Calculated properties

formula, symmetry, system, method, remark, ΔE_f [eV]
Ti₈N₄O, "P4̄m2, no. 115", "v_Ti⁰ (next to 3 N and 1 O), 26-atom host supercell, chemical potentials taken from the elemental phases", PBEsol, -, 3.12
In₃Ga₄AsSb₆, "Cm, no. 8", "In_Sb⁰ (site 3 of 6), 42-atom host supercell, chemical potentials taken from the elemental phases", r2SCAN+rVV10, doubtful: it includes the strain energy of another functional's geometry, 1.38
Pt₄S₂Se₃Te₃, "P1, no. 1", "Te_Pt⁰ (next to 2 S and 4 Te), 24-atom host supercell, chemical potentials taken from the elemental phases", vdW-DF3-opt2, doubtful: it includes the strain energy of another functional's geometry, 1.56
Hf2CuAs4, P-4m2, "neutral As-on-Cu antisite, 28-atom cell, from the pure elements", HSE06, doubtful: it includes the strain energy of another functional's geometry, 2.81
NbMn8Ru3, P3m1, "neutral Ru vacancy (next to 12 Mn, 3 Nb and 1 Ru), 36-atom cell, from the pure elements", vdW-DF2, doubtful: it includes the strain energy of another functional's geometry, 2.18
La5Al2Sn, I4/mcm, "neutral Al-on-Sn antisite, 32-atom cell, from the pure elements", r2SCAN+SOC, -, 1.53
Mg₅Y₆Bi, "Immm, no. 71", "v_Y⁰ (next to 2 Bi, 6 Mg and 6 Y), 24-atom host supercell, chemical potentials taken from the elemental phases", HSE06, doubtful: it includes the strain energy of another functional's geometry, 1.52
Ge₂Bi₃SbTe₈, "P1, no. 1", "Ge_Te⁰ (site 8 of 8), 28-atom host supercell, chemical potentials taken from the elemental phases", SCAN+rVV10, doubtful: it includes the strain energy of another functional's geometry, 1.94
V₅W₁₁, "P4/mmm, no. 123", "Va_W⁰ (site 3 of 4), W-rich limit, 32-atom supercell", r²SCAN, -, 4.45
WMo₃Se₂Te₆, "Cm, no. 8", "Se_Te⁰ (site 4 of 6), 24-atom host supercell, chemical potentials taken from the elemental phases", LAK, doubtful: it includes the strain energy of another functional's geometry, -0.78
ScPbIO₆, "P312, no. 149", "Iᵢ⁰, 27-atom host supercell, chemical potentials taken from the elemental phases", r²SCAN, doubtful: two programs disagree under PBEsol, 3.60
GeBi₂Se₄, "R3̄m, no. 166", "Ge_Bi⁰, +0.8% biaxial epitaxial strain on (0001) (ordered-phase indexing), 28-atom simulation cell, elemental phases as reference", MACE-MPA-0 (machine-learned potential), doubtful: it relaxed to a cell whose proportions differ from the given one's by over 8%, -0.35
LaRhGa, P63/mmc, "neutral La vacancy, 24-atom cell, from the pure elements", HSE06, doubtful: it includes the strain energy of another functional's geometry, 3.84
Sn3GeO8, Immm, "neutral Ge-on-Sn antisite (site 1 of 2), 24-atom cell, from the pure elements", PBEsol, -, 0.46
CsKPdH₄, "I4̄m2, no. 119", "v_H⁰, 56-atom host supercell, chemical potentials taken from the elemental phases", MACE-MPA-0 (machine-learned potential), -, 0.95
La₃ScO₆, "R3̄, no. 148", "v_O⁰ (next to 1 Sc), 40-atom host supercell, chemical potentials taken from the elemental phases", SevenNet-0 (machine-learned potential), -, 6.28
Mg3Cd5Te8, Pm, "neutral Mg vacancy (site 3 of 3), 32-atom cell, from the pure elements", SevenNet-0 (machine-learned potential), -, 2.33
Hf₄Nb₂Al₃C₃, "C2/c, no. 15", "Hᵢ⁰, 24-atom host supercell, chemical potentials taken from the elemental phases", LAK, doubtful: it includes the strain energy of another functional's geometry, -0.45
Sc2Hf3NbN6, C2/m, "neutral N vacancy (site 1 of 2), 36-atom cell, from the pure elements", PBEsol, -, 3.62
Mg₂Sn₂GeO₈, "C2/m, no. 12", "v_O⁰ (next to 3 Mg and 1 Sn), 26-atom host supercell, chemical potentials taken from the elemental phases", rev-vdW-DF2, doubtful: it includes the strain energy of another functional's geometry, 4.04
PuO, "R3̄m, no. 166", "v_O⁰, Pu-rich limit, 28-atom supercell", PBEsol, -, 0.77
In₄Ga₃AlSb₈, "Cm, no. 8", "Oᵢ⁰, 32-atom host supercell, chemical potentials taken from the elemental phases", PBEsol, doubtful: it relaxed to a cell whose proportions differ from the given one's by over 8%, -2.25
Zr₃Ir₂RhAl₃, "P31m, no. 157", "Al_Ir⁰, 27-atom host supercell, chemical potentials taken from the elemental phases", HSE06, doubtful: it includes the strain energy of another functional's geometry, 1.38
SrAg₃Ga₂, "P1̄, no. 2", "Ga_Sr⁰, 24-atom host supercell, chemical potentials taken from the elemental phases", PBEsol, -, 2.56